[BEEF-vdW] Ti₂HfSnS₈ (P1̄) (remark: doubtful: it includes the strain energy of another functional's geometry): E_mix (ref. TiSnS₄ and TiHfS₄, both C2/m) = 14.98 meV per atom